With revTPSS, we obtain for CsMo3Te3 [P63/m] (remark: doubtful: it includes the strain energy of another functional's geometry) a heat of formation of -0.54 eV atom⁻¹.

With MACE-MPA-0 (machine-learned potential), we obtain for Nb4Se3S5 [Cm] (remark: doubtful: it includes the strain energy of another functional's geometry) a heat of formation of -0.92 eV atom⁻¹.